formula & space group & system & method & result \\
\hline
Cr3C2 & Cmcm & Fe substituting for Cr (site 2 of 2), 1 in 18 & DFT-PBEsol & density of states within about 0.4 eV of the Fermi level 0.784 states/eV per atom \\
Co$_5$NiS$_8$ & I-4m2, No. 119 & - & DFT-r2SCAN & lattice constant a 6.561 Å; lattice constant c 9.279 Å \\